Simulation summary

We ran rev-vdW-DF2 on an ordered monolayer of the phosphonic acid C11H26NO3P (R-PO(OH)2 → RPO3H* + ½ H2, R = 11-aminoundecyl) on bare Ni(111) substrate (1-molecule cell, 3.21 molecules/nm²) (remark: this kind of calculation missed its lab check; such tilts were far too large) and found that its angle between the chain axis and the surface normal is 57 deg.

When an O atom (bonded to 2 Ga and 1 Zn; 3.52 Å from the defect) at interstitial H (charge -1; as a hydroxyl; nearest metals Ga at 2.4 Å, Ga at 2.6 Å, Ga at 2.9 Å, Zn at 3.0 Å and Ga at 3.1 Å) in amorphous gallium-zinc oxide (2:1 Ga:Zn) is calculated with r²SCAN (remark: such values missed their lab check; a learned potential made the glass; metals trap two of the electrons), the C_Q(¹⁷O) is 4.70 MHz and the quadrupole asymmetry parameter η is 0.24.

We ran PBEsol on isolated Ag(ads) on biaxially strained Mo(110) (ε = −1.5%, compressive) (remark: the same calculation in r2SCAN+rVV10 missed its lab check on metal adatoms) and found that its adsorption energy relative to the free atom (negative = bound) is -3.044 eV.

When gaseous Ir(EtCp)(CO) (name: carbonyl(ethylcyclopentadienyl)iridium) is calculated with G0W0@ωB97X-D3(BJ)//ωB97X-D3(BJ) (remark: not checked against measurements; a ground state's spin is unsure), the ionisation energy of occupied level 13, counted from the highest, degenerate levels grouped is 13.6 eV, the ionisation energy of occupied level 14, counted from the highest, degenerate levels grouped is 14.0 eV, the ionisation energy of occupied level 15, counted from the highest, degenerate levels grouped is 14.3 eV, the ionisation energy of occupied level 16, counted from the highest, degenerate levels grouped is 14.9 eV, the ionisation energy of occupied level 17, counted from the highest, degenerate levels grouped is 14.9 eV and the ionisation energy of occupied level 18, counted from the highest, degenerate levels grouped is 15.6 eV.

When the reaction S-S + HBr → S-Br + H-S of one molecule with one S-S bond in GeS₂ glass (at one 2.06 Å bond picked for a low product, with the attacked S bonded to 1 S and 1 Ge, and the leaving S to 1 S and 1 Ge at an angle of 114° to the bond) is calculated with rev-vdW-DF2 on r2SCAN+rVV10 geometries (remark: barely checked against measurements; a learned potential made the glass; probably about 0.2 eV too low, to judge by coupled cluster on molecules), the TS energy (relative to the isolated molecule and bare glass) is 1.09 eV and the E_act with respect to the molecule's most favorable state next to the bond is 1.61 eV.

We ran r²SCAN on an O atom (neighbours Ga at 1.79 Å (which has 4 O), Ga at 1.96 Å (5 O), Zn at 1.97 Å (4 O)) in amorphous gallium-zinc oxide (5:1 Ga:Zn) (defect-free, melt-quenched sample 8) (remark: not checked against measurements; a learned potential made the glass) and found that its initial-state oxygen 1s core-electron binding energy minus its mean value in the film without defects is -0.41 eV.

When an F atom (bonded to Si of the surface) of adsorbed atomic F on am-SiO₂ with a surface concentration of 4.1 Si-CH₃ moieties per nm² (at a coverage of 0.69/nm²) is calculated with r2SCAN on r2SCAN+rVV10 geometries (remark: one small patch, and a learned potential made the glass; at best metastable, as a reacted form is lower), the ground-state Bader charge of F is -0.83 e, the Bader charge of F with the core hole (hole charge included) is -0.01 e and the core-hole-induced increase in the adsorbate's Bader electron count (overestimates CT) is 0.18.

We ran HSE06 on r2SCAN geometries on ordered B-for-Al substitution (1 per 4 Al sites) in AlN (aluminum nitride) (P6₃mc) (wurtzite structure, neutral Al3BN4 cell of symmetry Cm, B fills whole (0001) planes, in tension along [0001], other stresses relaxed) (remark: not checked against measurements; the cell distorts with no load, and only one orientation of that was followed; B has broken a bond, so the cell is no longer wurtzite; earlier instabilities weren't tested) and found that its ideal strength in tension, estimated at the strain where the r2SCAN stress peaks is 55.3 GPa.

When silicon-site technetium in β-silicon nitride (charge 0, spin 1/2, about Cs symmetry, nucleus: Si with 4 N at 1.72 to 1.73 Å, 5.32 Å from the atom with the most spin, mean of 2 alike) is calculated with HSE06, the N↑ − N↓ in the atom's Voronoi cell is 0.001 electrons and the atomic p spin population ρp (PAW sphere) is 0.001 electrons.

We ran transition-state theory on r2SCAN+rVV10 with RPBE's prefactor on a single Pt adatom at a B step (with a triangular microfacet) of Co(0001) (remark: this method missed its lab check on barriers; the adatom is metastable, as it's lower once it enters or rearranges the surface) and found that its single-path rate of adatom descent at the step via the hopping mechanism at 25 °C is 0.30 s⁻¹, its single-path rate of adatom descent at the step via the hopping mechanism at 100 °C is 110 s⁻¹, its single-path rate of adatom descent at the step via the hopping mechanism at 250 °C is 83000 s⁻¹ and its single-path rate of adatom descent at the step via the hopping mechanism at 400 °C is 3.4e+06 s⁻¹.

We ran HSE06 on interstitial Ir in alpha-Al2O3 (R-3c) (charge -2, spin 1/2, about C1 symmetry, nucleus: Al with 6 O at 1.84 to 1.99 Å, 4.37 Å from the atom with the most spin) (remark: a lower, rearranged state exists; the isotropic part lacks core polarization) and found that its ²⁷Al principal hyperfine constant Aii (smallest in magnitude) is 37.9 MHz, its aluminum-27 A-tensor principal value ranked second by magnitude is 38.0 MHz and its principal ²⁷Al hyperfine coupling of largest magnitude is 45.8 MHz.

We ran ωB97M-V/SMD//B3LYP-D4 on the breaking of the Si-Ge bond in a cluster model of SiGe, SiH₃-GeH₃, on reaction with NH₂O⁻ in the aqueous phase (explicit solvation by 3 further H2O, 1 mol dm⁻³ etchant, by an associative mechanism) (remark: this method missed its lab check; ωB97M-V's barriers for Ge and SiGe are far above those from measured etch rates) and found that its Δ‡G at 25 °C (greatest increase from the reactants or any preceding local minimum) is 44.4 kJ/mol, its lg(k/s⁻¹) per bond from Eyring theory at 25 °C and c(etchant) = 1 mol/L is 5.0 and its decimal logarithm of the second-order Eyring rate coefficient per bond in dm³ mol⁻¹ s⁻¹ at 25 °C and infinite dilution is 5.0.

When the etch step (*Si)SiBr3 + Br2(g) → *SiBr + SiBr4(g) (Br2 breaking the last Si-Si back bond; once the site has reacted with 2 HBr) on dimerized Si(100)-(2×1) with one terminal Si-H bond per dimer atom (1.18 nm² slab model) is calculated with RPBE//r2SCAN+rVV10 (remark: not checked against measurements; may include the relief of strain in an etched pit), the energy of reaction for infinitely separated reactants and products is -2.96 eV.

When zb-ZnO:Y with Y on 4.17% of cation sites and compensating cation vacancies on 2.08% (cell and ions relaxed to zero stress, single Zn₄₅Y₂O₄₈ SQS cell) is calculated with r²SCAN (remark: not checked against measurements), the cell length a is 4.564 angstrom.

We ran LAK on r2SCAN geometries on a Zn atom (bonded to 4 O; 3.30 Å from the defect) at an O vacancy (charge 0; the missing O was bonded to 2 Ga and 2 Zn; nearest metals Ga at 1.5 Å, Ga at 1.6 Å, Zn at 2.5 Å, Zn at 2.8 Å and Zn at 3.3 Å) in non-crystalline In–Ga–Zn oxide with [In]:[Ga]:[Zn] = 1:1:4 (remark: such values missed their lab check; a learned potential made the glass; includes a lasting rearrangement of the glass) and found that its zinc-67 quadrupolar coupling C_Q is -19.3 MHz.

When an additional molybdenum atom in the amorphous Zr₂Al₂O₇ matrix (averaged over cells with only the lowest-energy site of each counted) is calculated with HSE06 on r2SCAN geometries (remark: not checked against measurements; a learned potential made the glass), the ε(5+/4+) − Ev is 1.88 eV.